## NbWSi3C5 in P3m1, neutral C-on-Si antisite (C_Si) (site 2 of 3), pure-element reservoirs, 40-atom supercell
N12 results
remark: doubtful: it includes the strain energy of another functional's geometry
formation energy E_f: 4.55 eV

## VRu2Zn intermetallic in Fm-3m, neutral Zn-on-vanadium antisite (Zn_V), pure-element reservoirs, 32-atom supercell
PET-MAD-S 1.6 (machine-learned potential) results
formation energy E_f: 2.19 eV

## SrMg2Sn2 intermetallic in P4/nmm, neutral Sn-on-Mg antisite (Sn_Mg) (5-fold site), pure-element reservoirs, 30-atom supercell
DFT (r2SCAN) results
formation energy E_f: 0.91 eV

## CuGaSi2O6 in R3, neutral Ga-on-Cu antisite, 40-atom cell, from the pure elements
PET-OMat-S (machine-learned potential) results
formation energy E_f: 1.19 eV

## Hf4SSeTe6 in Pm, neutral Hf vacancy (V_Hf) (site 4 of 4), pure-element reservoirs, 24-atom supercell
rVV10 results
formation energy E_f: 3.27 eV

## Ba5Pd2Sn intermetallic in Fmmm, neutral Pd vacancy (V_Pd) (site 2 of 2), pure-element reservoirs, 32-atom supercell
DFT (r2SCAN) results
remark: doubtful
formation energy E_f: 1.30 eV

## In7GaSb8 (indium gallium antimonide) in Pmm2, neutral H in an interstitial position (H_i), pure-element reservoirs, 32-atom supercell
DFT-PBEsol results
remark: doubtful
formation energy E_f: 0.97 eV

## Ti5C3P2 in R-3m, neutral P-on-C antisite (P_C) (site 2 of 2), pure-element reservoirs, 40-atom supercell
DFT (r2SCAN) results
formation energy E_f: 0.69 eV

## Ti5GaSi2 (titanium gallium silicide) in I4/mcm, neutral Ga vacancy (V_Ga), pure-element reservoirs, 32-atom supercell
DFT (r2SCAN) results
formation energy E_f: 3.87 eV

## SrCu intermetallic in Pnma, neutral Sr vacancy (V_Sr) (site 2 of 2), supercell size: 32 atoms, chemical potential limit: Sr-rich
SevenNet-0 (machine-learned potential) results
formation energy E_f: 1.46 eV

## Cs2TlCl5 (cesium thallium chloride) in I4mm, neutral Tl vacancy (V_Tl), pure-element reservoirs, 32-atom supercell
r2SCAN+rVV10 results
remark: doubtful: it includes the strain energy of another functional's geometry
formation energy E_f: 4.45 eV

## Sc3Te4 (scandium telluride) in Cmmm, neutral Te-on-Sc antisite (Te_Sc) (site 2 of 2), supercell size: 28 atoms, chemical potential limit: Sc-rich
r2SCAN+SOC results
remark: doubtful: it includes the strain energy of another functional's geometry
formation energy E_f: 5.92 eV

## YCuMnGe2 in I-4m2, neutral Ge vacancy, 25-atom cell, from the pure elements
DFT-PBEsol results
formation energy E_f: 2.20 eV

## Cu7P in Fm-3m, neutral H interstitial, 32-atom cell, Cu-rich
hybrid DFT (HSE06) results
remark: doubtful: it includes the strain energy of another functional's geometry
formation energy E_f: 0.51 eV

## TaNb7N5 (tantalum niobium nitride) in Amm2, neutral Nb vacancy (V_Nb) (site 2 of 4), pure-element reservoirs, 26-atom supercell
BEEF-vdW results
remark: doubtful: it includes the strain energy of another functional's geometry
formation energy E_f: 1.81 eV

## A-type promethium(III) oxide, neutral O interstitial (O_i), supercell size: 30 atoms, chemical potential limit: Pm-rich
hybrid DFT (HSE06) results
remark: doubtful: it includes the strain energy of another functional's geometry
formation energy E_f: 7.01 eV

## Al5NAs4 in Cm, neutral As-on-Al antisite (site 2 of 5), 50-atom cell, from the pure elements
DFT-PBEsol results
formation energy E_f: 2.18 eV

## Ti6Bi2N (titanium bismuth nitride) in P-3m1, neutral H in an interstitial position (H_i), pure-element reservoirs, 27-atom supercell
MACE-MPA-0 (machine-learned potential) results
formation energy E_f: -0.67 eV

## AuAg15In4 intermetallic in P4/mmm, neutral Ag vacancy (V_Ag) (site 5 of 6), pure-element reservoirs, 40-atom supercell
DFT (r2SCAN) results
formation energy E_f: 0.67 eV

## InGaAsSb in Pmn21, neutral Ga vacancy, 32-atom cell, from the pure elements
DFT (r2SCAN) results
formation energy E_f: 2.86 eV

## Ga5AlP2As4 in Pmm2, neutral As-on-Ga antisite (site 4 of 5), 24-atom cell, from the pure elements
optB88-vdW results
remark: doubtful: it includes the strain energy of another functional's geometry
formation energy E_f: 2.28 eV

## Ta2WAl intermetallic in P4/mmm, neutral Al vacancy (V_Al), pure-element reservoirs, 32-atom supercell
PET-MAD-S 1.6 (machine-learned potential) results
formation energy E_f: 2.49 eV

## Hf4TaSe10 (hafnium tantalum selenide) in P-3m1, neutral Hf-on-Se antisite (Hf_Se) (site 3 of 5), pure-element reservoirs, 45-atom supercell
SevenNet-l3i5 (machine-learned potential) results
remark: doubtful: it includes the strain energy of another functional's geometry
formation energy E_f: 3.31 eV

## Mg2LaZn4 in I4/mmm, neutral La interstitial, 28-atom cell, from the pure elements
optB86b-vdW results
remark: doubtful: it includes the strain energy of another functional's geometry
formation energy E_f: 4.81 eV

## GeO2 (germania) in I-42d, neutral O vacancy (V_O), supercell size: 24 atoms, chemical potential limit: Ge-rich
DFT (r2SCAN) results
formation energy E_f: 0.52 eV

## PdCu4Sb (palladium copper antimonide) in F-43m, neutral Sb-on-Pd antisite (Sb_Pd), pure-element reservoirs, 24-atom supercell
DFT (r2SCAN) results
formation energy E_f: 0.84 eV

## Ge7Si2C3 in Cm, neutral C vacancy (V_C) (site 2 of 3), pure-element reservoirs, 36-atom supercell
PET-OMAD-S (machine-learned potential) results
formation energy E_f: 0.74 eV

## K2NiPbN6O12 in Fm-3, neutral O vacancy, 44-atom cell, from the pure elements
DFT (r2SCAN) results
formation energy E_f: 2.42 eV

## MgCd2Te3 (magnesium cadmium telluride) in P3m1, neutral Cd vacancy (V_Cd) (site 4 of 4), pure-element reservoirs, 36-atom supercell
r2SCAN+SOC results
remark: doubtful: it includes the strain energy of another functional's geometry
formation energy E_f: 2.87 eV

## Sr3ScTa2O9 in P-3m1, neutral Sc-on-Sr antisite (site 2 of 2), 30-atom cell, from the pure elements
DFT (LDA) results
remark: doubtful: it includes the strain energy of another functional's geometry
formation energy E_f: 2.69 eV

## La2Ru2Al in Immm, neutral Ru vacancy, 35-atom cell, from the pure elements
OFR2 results
remark: doubtful: it includes the strain energy of another functional's geometry
formation energy E_f: 0.79 eV

## Sr2Zn4GeSi3 in P-4m2, neutral O in an interstitial position (O_i), pure-element reservoirs, 30-atom supercell
BEEF-vdW results
remark: doubtful: it includes the strain energy of another functional's geometry
formation energy E_f: -2.97 eV